Compound, Space group, Functional, "Sizes of spin moments (with spin-orbit coupling, Co) [μB]"
CoPaI₆, P3̄1m, r2SCAN+U+rVV10, 1.98